Computed values

HSE06-D3(BJ)//r2SCAN+rVV10 run on LaF3(0001), ligand transfer F* + SiI4 → I* + SiFI3, which hands I to a top La atom (originally bonded to 9 F), 1.33 nm² cell (remark: not checked against measurements) finished: ΔE_ads before reaction (negative if bound) = -1.09 eV
HSE06 on r2SCAN geometries run on 3C-SiC (F-43m) with Pb on 1.56% of the C sites (7.6×10²⁰ cm⁻³), periodic array of neutral dopants, at the undoped r2SCAN lattice, no spin-orbit coupling (remark: not checked against measurements) finished: rms electron–impurity matrix element times supercell volume at momentum transfer 1.44 Å⁻¹, 0.00 eV from the band edge = 130 eV Å³
rev-vdW-DF2 run on bare (111)-oriented nickel surface, ordered monolayer of the alcohol C8H18O (R-OH → RO* + ½ H2, R = octyl), 5.5 molecules per nm², 2 per cell (remark: this kind of calculation missed its lab check; such tilts were far too large) finished: average tail tilt angle from the surface normal = 21.5 degrees
r2SCAN+rVV10 run on β-Si3N4(0001) with 6.0 NH2 and 6.0 NH per nm², band of the symmetric N-H stretch of weakly hydrogen-bonded NH2 bonded to Si (2 modes per cell) at the reacting site after the step N-H* + SiPh(OMe)3 → N-SiPh(OMe)2* + MeOH, 1.5 nm² cell (remark: such values missed their lab check in r2SCAN+rVV10; the product may have lower forms) finished: intensity-weighted average harmonic wavenumber = 3475 1/cm, harmonic frequency ω of the deuterated analog (D for H) = 2512 1/cm
ωB97M-V/SMD//B3LYP-D4 run on aqueous ScF₂(H₂O)-NHSc(OH)₂(H₂O) + HF reaction (Sc–N cleavage, ScN cluster model), 3 further explicit waters, etchant at 1 mol/L, a path on which the metal first binds the new group (remark: this method missed its lab check; includes the metal's uptake of water; the metal may hold too few waters; forms with a further bridge, which can be much lower, were left out) finished: relative electronic energy of the pre-reactive complex (separated reactants set to zero) = -183.0 kJ/mol, relative electronic energy of TS1 (Sc–F bond forming, separated reactants = 0) = -161.9 kJ/mol, relative electronic energy of the intermediate with the bond uncleaved and a new ligand other than water at the metal center (separated reactants = 0) = -201.0 kJ/mol, ΔE(TS2, Sc–N cleavage + H transfer) vs. separated reactants = -150.0 kJ/mol, electronic energy of the post-reactive complex measured from the reactants at infinite separation = -256.7 kJ/mol
collision theory for hard spheres 5 Å across run on the gas-phase oxidative addition RhCp + Cl2 → RhCpCl2 (remark: not checked against measurements; no saddle was found, and the real rate may be far lower; needs a change of spin, so may be far slower; may be far slower at low pressure) finished: log10 of the upper-bound rate coefficient in cm³/(molecule·s) at the high-pressure limit (HPL) for the singlet route at 100 °C = -9.5, log10 of the upper-bound rate coefficient in cm³/(molecule·s) at the high-pressure limit (HPL) for the singlet route at 200 °C = -9.5, log10 of the upper-bound rate coefficient in cm³/(molecule·s) at the high-pressure limit (HPL) for the singlet route at 300 °C = -9.4, log10 of the upper-bound rate coefficient in cm³/(molecule·s) at the high-pressure limit (HPL) for the singlet route at 400 °C = -9.4
ωB97M-V/SMD//B3LYP-D4 run on the aqueous reaction H2O2 + HfF3(NH2) → NH3 + HfF3(OOH), undissociated molecules at 1 mol/L in pure water, no explicit solvent (remark: checked against only a few measurements) finished: ΔG_rxn at 25 °C = -71.0 kJ/mol, electronic reaction energy = -79.5 kJ/mol
HSE06 on r2SCAN geometries run on amorphous InGaO_x (In/Ga = 1/2), O atom (bonded to 3 In and 1 Ga at 1.95 to 2.24 Å), defect-free, quenched sample 3 (remark: such values missed their lab check; a learned potential made the glass; the sign means little, as η is near 1) finished: NQCC C_Q for ¹⁷O = -1.25 MHz
DFT-r2SCAN run on amorphous InGaO_x (In/Ga = 1/5), Ga atom (bonded to 5 O at 1.86 to 2.00 Å), defect-free, quenched sample 7 (remark: such values missed their lab check; a learned potential made the glass; the sign means little, as η is near 1) finished: C_Q(⁷¹Ga) = -15.4 MHz, electric-field-gradient (EFG) asymmetry η = 0.92
DFT-r2SCAN run on TiAl [P4/mmm], L10 structure, in compression along [001], other stresses relaxed (remark: past the first instability in r2SCAN) finished: Ti–Ti bond length (most elongated bond, 12% compressive strain) = 2.953 Å, Ti–Ti bond length (most elongated bond, 14% compressive strain) = 2.988 Å
ωB97X-D3(BJ) run on formation of IrH₂(SiH₃)(PF₃)₃ from IrH(PF₃)₃ and SiH₄ by gas-phase oxidative addition finished: ΔS_rxn at 298 K and 1 bar = -160.9 J/(mol K), ΣZPE(products) − ΣZPE(reactants) = 11.0 kJ/mol
r2SCAN+rVV10 run on short-circuited TiN(111)/Hf₀.₅Zr₀.₅O₂(001)/TiN(111) capacitor with a polar Pca2_1 film and Ti-terminated electrodes, 8 cation planes thick, ordered alloy, rock-salt TiN strained to fit the film, abrupt single-domain model, polarization counted from cubic fluorite, polarized from bottom to top, with one O vacancy in the outermost layer at the top interface, one per 79 Å², neutral cell, planes counted from the interface that the polarization points away from (remark: not checked against measurements; the film became distorted at an interface) finished: change in band position relative to the Fermi level in cation plane 1 on introducing the defect = 0.01 eV, change in band position relative to the Fermi level in cation plane 2 on introducing the defect = 0.05 eV, change in band position relative to the Fermi level in cation plane 3 on introducing the defect = 0.08 eV, change in band position relative to the Fermi level in cation plane 4 on introducing the defect = 0.11 eV, change in band position relative to the Fermi level in cation plane 5 on introducing the defect = 0.14 eV, change in band position relative to the Fermi level in cation plane 6 on introducing the defect = 0.16 eV
DFT-r2SCAN run on zirconium disilicide [Cmcm, no. 63], germanium diffusion via vacancies, on Si's site, paired with a vacancy of Si, axes c < a < b finished: Q_B(Ge, TS) from Bader charge analysis = -0.61 e, Ge magnetic moment at the saddle point = 0 μB, V_rel (saddle point) = 0.5 Å3, minimum Ge-Si distance at the transition state = 2.63 Å, minimum Ge-Zr distance at the transition state = 2.82 Å
DFT-r2SCAN run on am-In₂O₃, O atom (bonded to 4 In; 3.54 Å from the defect) at interstitial H (charge +1; as a hydroxyl; nearest metals In at 2.5 Å, In at 2.6 Å, In at 2.7 Å, In at 2.8 Å and In at 3.0 Å) (remark: not checked against measurements; a learned potential made the glass; without the cell's charged background, about 0.2 eV higher per unit of positive charge; with the core hole its sign may differ) finished: initial-state O 1s binding energy relative to the average for oxygen in the defect-free film = 0.77 eV, initial-state O 1s core-level binding energy shift relative to the same atom in the defect-free structure = 0.26 eV
rev-vdW-DF2 run on bare (0001)-oriented ruthenium surface, ordered monolayer of the phosphonic acid C18H39O3P (R-PO(OH)2 → RPO3* + H2, R = octadecyl), 3.17 molecules per nm², 1 per cell (remark: this kind of calculation missed its lab check) finished: monolayer thickness (top atom of the uncoated surface to top atom of the molecules, excluding H) = 16.0 Å
r2SCAN on r2SCAN+rVV10 geometries run on bare, unpassivated (100) TiN, surface Ti atom (bonded to 5 N, and to C of the adsorbate; 0.1 Å above the adsorbate-free surface's top heavy atom) beside the adsorbed product of the step AlMe3 → AlMe2* + Me*, coverage 0.86 per nm² (remark: the program warned about the relaxation's electronic state; the product may have lower forms) finished: ground-state Bader charge of Ti = 1.93 e, final-state partial charge on Ti from Bader analysis, including the charge of the core hole = 1.55 e
transition-state theory with Eckart tunneling on PW6B95-D3(BJ)//ωB97X-D3(BJ) run on the gas-phase protolysis Ru(dmpd)2 + N2H4 → Ru(NH2NH)(dmpd) + Hdmpd, Hdmpd: 2,4-dimethyl-1,3-pentadiene, dmpd: 2,4-dimethylpentadienyl (remark: the same calculation in ωB97M-V missed its lab check on rates) finished: log10 of the high-pressure-limit rate constant (cm³ molecule⁻¹ s⁻¹) at 100 °C = -24.4, log10 of the high-pressure-limit rate constant (cm³ molecule⁻¹ s⁻¹) at 200 °C = -22.4, log10 of the high-pressure-limit rate constant (cm³ molecule⁻¹ s⁻¹) at 300 °C = -21.0, log10 of the high-pressure-limit rate constant (cm³ molecule⁻¹ s⁻¹) at 400 °C = -20.0
DD-PBE0 on r2SCAN geometries run on an extra Cr atom in amorphous InGaZnO4, charge +4, Fermi level at mid-gap, mean over cells' lowest sites (remark: not checked against measurements; a learned potential made the glass) finished: solution energy relative to a free chromium atom = -7.53 eV
PBEsol on r2SCAN geometries run on platinum dialuminide [Fm3̄m, no. 225], Re in solid solution, rich limits set by the pure elements or spontaneous vacancies, ignoring other compounds (remark: the same calculation in r2SCAN missed its lab check; this route is in doubt) finished: activation energy for Al-vacancy-mediated diffusion at equilibrium under Pt-rich conditions, referenced to the most stable site = 2.87 eV, activation energy for Al-vacancy-mediated diffusion at equilibrium under Al-rich conditions, referenced to the most stable site = 6.05 eV
DFT-HSE06 run on a Si dangling bond (backed by two Si and one O) with added OH near the interface of HfSiO4 on Si(001), 0.7 Å into the Si from interface 1, the upper (001) face of Si against HfSiO4 (remark: one site in one model; the site was built around H, so may be tight; a lower structure may be missing; not checked against measurements) finished: passivation energy relative to molecular O₂ and H₂, E_F at Si mid-gap, negative when exothermic = -4.52 eV, defect passivation energy with H₂O as the reactant and 1/2 H₂ as the byproduct (Fermi energy at the center of the silicon bandgap, negative if exothermic) = -1.91 eV
HSE06 on r2SCAN geometries run on amorphous GaZnO_x (Ga/Zn = 1/5), O atom (bonded to 4 Zn; 3.33 Å from the defect) at an O vacancy (charge 0; the missing O was bonded to 4 Zn; nearest metals Zn at 1.3 Å, Zn at 1.7 Å, Zn at 1.8 Å, Zn at 2.9 Å and Zn at 3.5 Å) (remark: such values missed their lab check; a learned potential made the glass) finished: NQCC C_Q for ¹⁷O = -1.98 MHz
PBEsol on HSE06 geometries run on hafnium(IV) silicate [I4₁/amd, no. 141], silicon–phosphorus defect pair (Si_Hf–P_Si), charge 0, spin 1/2, about C1 symmetry finished: net unpaired spin on all hafnium atoms combined = 0.01 electrons, net unpaired spin on all oxygen atoms combined = 0.38 electrons, net unpaired spin on all phosphorus atoms combined = 0.00 electrons, net unpaired spin on all silicon atoms combined = 0.60 electrons
r2SCAN-D4//rev-vdW-DF2 run on solid V(C9H18N)4 (C9H18N has SMILES CC(C)(C)C(=[N-])C(C)(C)C), molecular crystal, space group Pnna, 4 formula units per primitive cell (remark: the same calculation in rev-vdW-DF2 missed its lab check on differences between like compounds) finished: sublimation energy at 0 K without ZPE = 146.0 kJ/mol, enthalpy of sublimation at 298 K, estimated as the static sublimation energy minus 2RT = 141.1 kJ/mol, dispersion component (D4) of the static energy of sublimation = 114.2 kJ/mol
PBEsol on HSE06 geometries run on o-hafnium(IV) oxide [Pca2₁, no. 29], titanium–magnesium defect pair (Ti_Hf–Mg_Hf), charge -1, spin 1/2, about C1 symmetry, nucleus: O with 2 Hf at 2.00 to 2.08 Å and 1 Mg at 2.14 Å, 2.66 Å from the atom with the most spin (remark: this charge is never the stable one; the electron may be partly the host's own) finished: ¹⁷O isotropic hyperfine coupling constant = -6.24 MHz, electron–nuclear dipolar coupling constant T for ¹⁷O (A∥ = A_iso + 2T) = -15.5 MHz, C_Q(¹⁷O) = -0.30 MHz, atomic spin population (Voronoi partitioning) = 0.100 electrons
RPBE//rev-vdW-DF2 run on the reaction Al(CH3)3* → Al(CH3)2* + CH3* on Al/Rh-terminated RhAl(110) precovered with 5.9 Cl per nm², 1.01 nm² cell (remark: the layer rearranges into a higher form than its reference, and a lower one may exist; the clean surface's value is doubtful) finished: ΔΔE_TS (covered − clean, each vs. gas phase) = 1.30 eV
DFT-HSE06 run on fluorite ceric oxide, copper-for-cerium substitution (remark: less sure for a partly filled d or f shell; r2SCAN misplaces the host's 4f levels; an unsure finite-size correction; the host's gap may be too narrow; this method missed its lab check) finished: (+5/+4) charge transition level above the VBM = 1.09 eV, (+5/+4) charge transition level below the CBM = 2.53 eV
DFT-PBEsol run on iridium [Fm3̄m, no. 225], H atom adsorption on the (111) surface, unreconstructed, with the B step (close-packed, with a triangular microfacet), on the vicinal (332) surface with terraces 12.5 Å wide, one H per 8.1 Å of step, with H at the step, bonded to 2 Ir of the step's edge (remark: not checked against measurements) finished: relative energy ΔE with respect to the most favorable terrace site = -0.14 eV
LAK ΔSCF on r2SCAN geometries run on amorphous In-Ga oxide (In:Ga = 1:1), O atom (of a hydroxyl; neighbours In at 2.11 Å (which has 5 O), In at 2.18 Å (5 O), In at 2.27 Å (6 O); H at 0.995 Å; 0.99 Å from the defect) at interstitial H (charge -1; as a hydroxyl; nearest metals Ga at 2.3 Å, Ga at 2.6 Å, In at 2.6 Å, Ga at 2.7 Å and In at 2.7 Å) (remark: a learned potential made the glass; metals trap two of the electrons, and in HSE06 such forms are almost never as stable as charge +1; includes a lasting rearrangement of the glass; without the cell's charged background, about 0.2 eV higher per unit of positive charge) finished: O 1s XPS binding energy shift vs. the mean over O atoms in the defect-free film = 0.76 eV
r2SCAN+rVV10 run on perovskite-type BaTiO₃/BaZrO₃ superlattice with (001) interfaces, 2 and 2 cation planes in turn, stress-free, space group Pnc2, pseudocubic axes a ≤ b (remark: not checked against measurements) finished: mean polar displacement Δ_Ti along a = 0.173 Å, average Ti polar off-centering along b = 0.173 Å, mean Ti polar displacement along the c axis = 0.000 Å
rev-vdW-DF2 run on bare tetragonal SrTiO3(001), TiO2-ended, ordered monolayer of the phosphonic acid C6H7O3P (R-PO(OH)2 → RPO3H* + H*, R = phenyl, H* on a surface anion) (remark: not checked against measurements; a small difference, which magnifies errors) finished: ΔE per added molecule (2.20 → 3.30 molecules/nm², ΔE < 0 favorable) = -3.4 eV
r2SCAN on PBEsol geometries run on molybdenum [Im3̄m, no. 229], Pd randomly substituted for Mo, 3.0 per 100 lattice sites finished: approximate Mo share of the projected DOS at the Fermi level = 96 %, approximate Pd share of the projected DOS at the Fermi level = 4 %
TASK run on C replacing O near the interface of an amorphous Al₂O₃ layer on amorphous In₃GaZn₂O₈, 2.3 Å into the amorphous In3GaZn2O8 from interface 1 (remark: one site in one model; the glass itself may hold the carrier; a nearby site is lower; a lower state of another sort isn't counted; includes a wider rearrangement of the stack; an unsure charge correction; the same calculation in HSE06 missed its lab check) finished: (+6/+4) charge transition level above the VBM of amorphous In₃GaZn₂O₈ = 1.83 eV